DFT results

Calculations on a Ga atom (bonded to 4 O at 1.84 to 1.89 Å) (the lower in coupling of 2 such) in InGaZnO4 (amorphous, quench rate = 270 K/ps) (quenched sample no. 1, free of defects) with r2SCAN with semicore states (remark: such values missed their lab check; a learned potential made the glass) yield a quadrupole coupling C_Q of ⁷¹Ga of -16.6 MHz.
With LAK on r2SCAN geometries, we obtain for a Ga atom (bonded to 4 O at 1.82 to 1.88 Å) (the 2nd highest in coupling of 3 such) in non-crystalline Ga2O3 (quenched sample no. 4, free of defects) (remark: such values missed their lab check; a learned potential made the glass) a quadrupole coupling C_Q of ⁷¹Ga of -12.6 MHz.